First-principles data

Within r2SCAN with semicore states, an O atom (bonded to 2 Ga and 1 Zn at 1.86 to 1.96 Å) in InGaZnO4 quenched into the amorphous state at 270 K ps⁻¹ (quenched structure 1, no defects) (remark: such values missed their lab check; a learned potential made the glass) is found to have a ¹⁷O NMR quadrupolar coupling parameter C_Q of 5.44 MHz. HBr adsorbate on non-crystalline SiO2 with an areal density of 4.1 Si-CH3 groups per nm² (molecular adsorption, coverage 0.69 nm⁻²) was studied in ωB97M-V//r2SCAN+rVV10 (remark: not checked against measurements; one small patch, and a learned potential made the glass), where its ΔE_ads (negative means binding) equals -0.36 eV. A Mo atom (in ClMoO2; bonded to 2 O and Cl, and to Ru of the surface) of the adsorbed product of the step MoO2Cl2 → MoO2Cl* + Cl* on bare Ru(0001) (coverage 0.99 per nm²) was studied in r2SCAN+rVV10 (remark: the product may have lower forms), where its d(Mo–O) equals 1.78 Å, its d(Mo–Cl) equals 2.27 Å, its Mo–Ru bond length to the surface equals 2.48 Å and its Δz above the uppermost heavy atom of the adsorbate-free surface equals 2.1 Å. Within ωB97M-V//r2SCAN+rVV10, Hf(NMe2)4 adsorbed on hydroxylated monoclinic HfO2(-111), with 2.3 terminal OH, 2.3 bridging OH and 2.3 H2O per nm² (coverage 0.76 per nm², reacted: split into HfC6H19N3 (with H from the surface, on Hf and O) and C2H7N (with H from the surface, unbound), 1 Hf-N bond opened) (remark: not checked against measurements; other products may be lower) is found to have a reactive adsorption energy from the gas (negative if exothermic) of -4.22 eV. Within rev-vdW-DF2//r2SCAN+rVV10, the etch step (*Si)SiH3 + *Si-H → *Si-*Si + SiH4(g), where the two that stay were already bonded before the step (SiH4 leaving, with a neighbour's H; once the site has reacted with 2 H2) on Si(100)-(2×1) slab fully H-capped at the dimers, one H per dimer atom (1.18 nm² slab cell) (remark: r2SCAN+rVV10 missed its lab check on barriers; a lower path may exist) is found to have an activation energy barrier of 1.89 eV and an activation energy of the reverse reaction, measured from the adsorbed products of 0.35 eV.